DFT results

1. Cu2Al (space group I4/mmm, #139): HSE theoretical band gap 0.0 eV
2. Na2BaNb2O7 (space group I4/mmm, #139): TASK theoretical minimum vertical band gap 2.884 eV
3. Hf3PbO (space group Cmcm): r²SCAN DOS within ~0.2 eV of EF 0.514 states/eV per atom
4. CdSr2O3 (space group C2/m, #12): GGA-PBEsol (remark: doubtful) hole effective mass (harmonic mean over directions) 1.192 m_0